Calculated properties

the thallium thulium telluride TlTmTe₂ (R3̄m) (carriers: electrons) was studied in PBEsol, with the gap widened to HSE06's (remark: 4f levels left out), where its optical dielectric constant ε_∞ with the gap opened to match HSE06 equals 9.2 and its static dielectric constant with the band gap corrected to the HSE06 value equals 23.4.
SnSi (F-43m) (carriers: holes) was studied in PBEsol, with the gap widened to HSE06's, where its optical dielectric constant ε_∞ with the gap opened to match HSE06 equals 15.1 and its static dielectric constant with the band gap corrected to the HSE06 value equals 15.4.
cubic Hf₃N₄ (carriers: electrons) was studied in PBEsol, with the gap widened to HSE06's, where its optical dielectric constant ε_∞ with the gap opened to match HSE06 equals 9.5 and its static dielectric constant with the band gap corrected to the HSE06 value equals 39.0.
Within PBEsol, with the gap widened to HSE06's, half-Heusler ScNiSb (F-43m) (carriers: holes) is found to have an optical dielectric constant ε_∞ with the gap opened to match HSE06 of 17.5 and a static dielectric constant with the band gap corrected to the HSE06 value of 21.5.
Within PBEsol, with the gap widened to HSE06's, the mercury zinc beryllium selenide HgZn₃BeSe₅ (P1) (carriers: electrons) is found to have an optical dielectric constant ε_∞ with the gap opened to match HSE06 of 6.6 and a static dielectric constant with the band gap corrected to the HSE06 value of 10.5.
Within PBEsol, with the gap widened to HSE06's, ordered AlAs₀.₂P₀.₈ (I4̄) (carriers: electrons) is found to have an optical dielectric constant ε_∞ with the gap opened to match HSE06 of 7.5 and a static dielectric constant with the band gap corrected to the HSE06 value of 9.6.
YAuS2 (R-3m) (carriers: holes) was studied in PBEsol, with the gap widened to HSE06's, where its optical dielectric constant ε_∞ with the gap opened to match HSE06 equals 5.3 and its static dielectric constant with the band gap corrected to the HSE06 value equals 10.3.
Within PBEsol, with the gap widened to HSE06's, 2H-WSe₂ is found to have an optical dielectric constant ε_∞ with the gap opened to match HSE06 of 11.0 and a static dielectric constant with the band gap corrected to the HSE06 value of 11.2.
Within PBEsol, with the gap widened to HSE06's, InGa3O6 (R3) (carriers: electrons) is found to have an optical dielectric constant ε_∞ with the gap opened to match HSE06 of 4.1 and a static dielectric constant with the band gap corrected to the HSE06 value of 14.7.
BeSiAs2 (Pmc21) (carriers: holes) was studied in PBEsol, with the gap widened to HSE06's, where its optical dielectric constant ε_∞ with the gap opened to match HSE06 equals 9.6 and its static dielectric constant with the band gap corrected to the HSE06 value equals 10.5.
alpha-PbO2-type GeO₂ (Pbcn) (carriers: electrons) was studied in PBEsol, with the gap widened to HSE06's, where its optical dielectric constant ε_∞ with the gap opened to match HSE06 equals 4.0 and its static dielectric constant with the band gap corrected to the HSE06 value equals 14.1.
the potassium holmium sulfide KHoS₂ (R3̄m) (carriers: electrons) was studied in PBEsol, with the gap widened to HSE06's (remark: 4f levels left out), where its optical dielectric constant ε_∞ with the gap opened to match HSE06 equals 4.5 and its static dielectric constant with the band gap corrected to the HSE06 value equals 13.0.